Simulation summary

With PET-OMAD-S (machine-learned potential), we obtain for Ag2CuSn (space group Pmm2) (+3% shear strain between [001] and [100]) a strain energy Es of 1.709 meV/atom and a τ of 1.051 GPa.
With HSEsol, we obtain for a sheet of PbBi2Te4 an ionization potential of 5.74 eV.
Calculations on V2RhO5 (space group Cmcm) with r²SCAN yield a largest local magnetic moment (spin contribution) of 1.590 μB.
Calculations on AuScBr4 (space group C2/m) with PBE+D3(BJ) yield an a-axis length of 12.54 Å, a lattice parameter b of 3.889 Å, a length of lattice vector c of 7.247 Å, a theoretical density of 5.306 g/cm3, a mean nearest-neighbour distance of 2.682 Å and a β (conventional cell) of 96.24 degrees.
With r²SCAN, we obtain for ordered Sn0.125Ge0.125Si0.75 (space group Amm2) (uniaxial strain ∥ [010]: -0.8%) a strain energy Es of 0.682 meV/atom and a uniaxial stress (tension positive) of -1.217 GPa.
With PET-MAD-S 1.6 (machine-learned potential), we obtain for Cs2TiF6 (space group P-3m1) an enthalpy of formation of -3.58 eV/atom.
With DFT-LDA, we obtain for GeSi2N4 (space group R3m) (+3.6% biaxial strain in the (11-20) plane) an a-axis length of 5.687 Å, a length of lattice vector c of 14.16 Å, a theoretical density of 4.755 g/cm3, a mean nearest-neighbour distance of 1.867 Å, a minimum first-shell coordination distance d_min of N of 1.799 Å and a distance from N to its farthest first-shell neighbor of 2.012 Å.
With DFT-LDA, we obtain for AlBNAs (space group P-6m2) (-0.5% isotropic strain within the (0001) plane) a theoretical band gap Eg of 0.55 eV.